[HSE06] alpha-GaN, silicon–nitrogen defect pair (Si(Ga)–N(i)), energetically preferred configuration in each charge state (remark: the pair may not be bound; not checked against measurements): lowest eigenvalue of the elastic dipole tensor in charge state +2, with the Fermi level at the VBM (positive for lattice expansion) = 7.8 eV, P_2 (principal elastic dipole components ordered P_1 ≤ P_2 ≤ P_3, positive = expansive), q = +2, E_F = E_VBM = 9.1 eV, largest principal value of the elastic dipole tensor in charge state +2 with the Fermi level at the VBM (positive for lattice expansion) = 17.0 eV
[r2SCAN on HSE06 geometries] α-quartz SiO2 (space group P3_221, No. 154), zirconium–fluorine defect pair (Zr(Si)–F(i)), charge 0, spin 1/2, about C1 symmetry, nucleus: Si with 4 O at 1.61 Å, 3.32 Å from the atom with the most spin (remark: the isotropic part lacks core polarization): isotropic HFCC of ²⁹Si = 2.89 MHz, anisotropic part b of the silicon-29 hyperfine interaction (where A∥ = a + 2b) = -0.34 MHz
[r2SCAN on r2SCAN+rVV10 geometries] bare Mo(110) surface, N atom (bonded to 2 C and W) of intact adsorbed W(NtBu)2(NMe2)2, coverage 0.65 × 10¹⁴ cm⁻² (remark: partly dissociated, with a bond stretched by over 18%; at best metastable, as a reacted form is lower): ground-state q_Bader(N) = -1.24 e, Bader charge on core-ionised N, counting the hole's positive charge = -1.18 e, gain in QTAIM electron population of the adsorbate due to the core hole (exaggerates the charge transfer) = 0.76
[r2SCAN with HSE06 band edges] cubic perovskite TiSrO3, substitutional silver on the titanium site (remark: less sure for a partly filled d or f shell; the host's gap is unsure): (−1/−2) double acceptor level above the valence band = 1.86 eV, (−1/−2) double acceptor level below the conduction band = 1.47 eV, (−2/−3) triple acceptor level above the valence band = 2.40 eV, (−2/−3) triple acceptor level below the conduction band = 0.93 eV
[r2SCAN-D4//ωB97X-D3(BJ)] gas-phase dissociative ionization e⁻ + WCl4(OiPr)2 → WCl4(OiPr) + OiPr⁺ (rearranged) + 2 e⁻ (remark: not checked against measurements): 0 K thermochemical threshold energy = 8.86 eV
[r2SCAN with HSE06 band edges] WO3 (space group P2_1/c, No. 14), substitutional iridium on the tungsten site: no-phonon line energy for hole trapping by the defect in charge state -1 = 1.72 eV, structural relaxation energy after a defect of charge -1 captures a hole = 0.51 eV, mean energy of the phonons coupled to hole capture by a centre of charge -1 = 89 meV, lower-bound Huang-Rhys factor for capture of a hole by the defect with charge -1 = 5.7, classical barrier for nonradiative hole capture in charge state -1 = 0.71 eV, photoluminescence linewidth at 300 K for recombination of a valence-band hole with the defect in charge state -1 = 0.52 eV
[B2GP-PLYP-D3(BJ)//ωB97X-D3(BJ)] gas-phase dissociation Ti(C5Me5)H3 → TiH3 + C5Me5 (remark: not checked against measurements): D_0 = 4.27 eV
[PBEsol ΔSCF on r2SCAN+rVV10 geometries] bare Cu(111) surface, N atom (bonded to 2 C and Si, and to Cu of the surface) of intact adsorbed SiH2(NMe2)2, coverage 1.14 × 10¹⁴ cm⁻² (remark: not checked against measurements): core-level N 1s binding-energy shift (relative to N bonded to 2 C and Si in gaseous SiH2(NMe2)2, after adding the adsorbate-free surface's work function) = -0.21 eV
[transition-state theory on r2SCAN+rVV10] otherwise bare GaAs(110) surface under +1.5% biaxial strain, reaction CH3* + H* → CH4(g) (recombinative desorption) at two bonded surface atoms (Ga-CH3 and As-H), 1.39 nm² surface cell (remark: this method missed its lab check on barriers; a higher saddle may lie on the way): log10 of the rate coefficient for crossing the barrier, in s⁻¹, at 400 °C = 1.8, log10 of the rate coefficient for crossing the barrier, in s⁻¹, at 550 °C = 3.8, log10 of the rate coefficient for crossing the barrier, in s⁻¹, at 700 °C = 5.3
[r2SCAN] amorphous In-Ga-Zn oxide (In:Ga:Zn = 3:2:1), O atom (bonded to 1 In, 1 Ga and 1 Zn; 3.55 Å from the defect) at interstitial H (charge -1; as a hydroxyl; nearest metals Ga at 2.3 Å, Ga at 2.6 Å, Zn at 2.6 Å, Ga at 2.7 Å and In at 2.9 Å) (remark: not checked against measurements; a learned potential made the glass; it may ionize in a larger cell; metals trap two of the electrons, and in HSE06 such forms are almost never as stable as charge +1; without the cell's charged background, about 0.2 eV higher per unit of positive charge; with the core hole its sign may differ): initial-state O 1s core-level binding energy shift relative to the O average in the defect-free film = 0.59 eV, defect-induced initial-state shift in the O 1s binding energy of the same atom = 0.11 eV
[r2SCAN ΔSCF on r2SCAN+rVV10 geometries] 4H-SiC (11-20), clean, C atom (in CH3; bonded to 3 H, and to Si of the surface) of reacted SiMe3Cl (split into C2H6ClSi (on C and Si) and CH3 (on Si)), coverage 0.93 × 10¹⁴ cm⁻² (remark: not checked against measurements; other products may be lower): C 1s CLS (ref.: C bonded to 3 H and 1 Si in gas-phase TMSCl) = -1.35 eV, C 1s ΔE_i, initial-state part, relative to C bonded to 3 H and Si in gaseous TMCS = 0.44 eV, ΔBE_FS(C 1s) vs. C bonded to 3 H and Si in gas-phase (CH3)3SiCl = -1.79 eV
[r2SCAN on r2SCAN+rVV10 geometries] bare Pt(111) surface, Hf atom (bonded to 4 Cl, and to 2 Pt of the surface) of intact adsorbed HfCl4, coverage 0.94 × 10¹⁴ cm⁻²: ground-state q_Bader(Hf) = 2.23 e, Bader charge on core-ionised Hf, counting the hole's positive charge = 2.07 e, gain in QTAIM electron population of the adsorbate due to the core hole (exaggerates the charge transfer) = 0.93
[ωB97X-D3(BJ)] gas-phase GeCl3CH3 + Al(CH3)3 ligand-exchange product complex before dissociation into GeCl2(CH3)2 and Al(CH3)2Cl, singlet spin state: Ge-Cl internuclear distance for the bond broken in going from reactants to products = 3.53 Å, Ge-Cl Mayer bond order (bond broken by the reaction) = 0.06, Al-C internuclear distance for the bond broken in going from reactants to products = 3.95 Å, Al-C Mayer bond order (bond broken by the reaction) = 0.00, distance between the Ge and C atoms that become bonded in the reaction = 1.92 Å, MBO(Ge–C) for the bond formed during the reaction = 1.11
[HSE06 ΔSCF on r2SCAN+rVV10 geometries] bare Cu2O(111), Cl atom (in ClH2Si; bonded to Si, and to Cu of the surface) of reacted SiH2Cl2 (split into ClH2Si (on Cu and O) and Cl (on Cu)), coverage 0.81 per nm² (remark: its lab check passed, but had no case like this; another termination may be more stable; the surface is metastable, as it has a lower form; includes a rearrangement of the slab; other products may be lower): Cl 2p3/2 core-level binding energy (CLBE, from the surface's pre-adsorption vacuum level, aligned to one measured peak) = 205.38 eV
[optB88-vdW//rev-vdW-DF2] HCO/Rh(100) adsorption system (remark: the same calculation in rev-vdW-DF2 missed its lab check): formation energy E_f with respect to gaseous CH4, H2O and H2 = 0.74 eV
[RPBE//r2SCAN+rVV10] H-covered Ge(111) with one adatom bound to each topmost Ge, etch step (*Ge)SiH3 → *GeH + SiH2(g) (SiH2 leaving), 1.25 nm² surface cell (remark: r2SCAN+rVV10 missed its lab check on barriers; a lower path may exist; no saddle was found): activation energy = 2.57 eV